Te2MoO9 in Cmmm by HSE06 -> calculated smallest valence-to-conduction band gap at the same k-point 2.437 eV
calcite-type ScBO3 in R-3c, +2.4% shear strain between [0001] and [1-100] by vdW-DF-cx (remark: doubtful) -> hole eff. mass (directional harmonic avg.) 1.380 m₀
YScGaN3 in P3m1 by GW (G0W0@LDA) -> calculated bandgap energy 1.78 eV
ordered Ga0.5In0.5N in P3m1 by PET-OMat-S (machine-learned potential) -> formation energy from the elements -0.17 eV per atom